Calculations on Pb1 Si7 (space group R3, No. 146) with DFT (LDA) yield a DOS near EF (about ±0.2 eV) of 0.168 states/eV per atom.
Calculations on HfSnPtS6 (space group P3m1) with r2SCAN+D3(BJ) yield a hole conductivity effective mass (directional harmonic mean) of 1.380 m_e.